We ran RPBE//r2SCAN+rVV10 on the reaction Sc* + WCl6(g) → [1 W in Sc's place, with 3 Cl adsorbed]* + ScCl3(g) at a top Sc atom (originally bonded to 5 O) on bare bixbyite Sc2O3(111) (1.67 nm² cell) (remark: not checked against measurements) and found that its reaction energy of the conversion is -4.40 eV.
We ran rev-vdW-DF2//r2SCAN+rVV10 on the reaction Zr* + 2 Al(C2H5)3(g) → [2 Al in Zr's place, with 2 C2H5 adsorbed]* + Zr(C2H5)4(g) at a top Zr atom (originally bonded to 6 O) on bare monoclinic ZrO2(-111) (1.33 nm² cell) (remark: not checked against measurements; a state may be metastable) and found that its reaction energy of the conversion is -0.27 eV.
We ran HSE06-D3(BJ)//r2SCAN+rVV10 on the reaction Cr* + TiF4(g) → [1 Ti in Cr's place, with 1 F adsorbed]* + CrF3(g) at a top Cr atom (originally bonded to 5 O) on bare Cr2O3(01-12) (1.32 nm² cell) (remark: not checked against measurements) and found that its reaction energy of the conversion is 0.66 eV.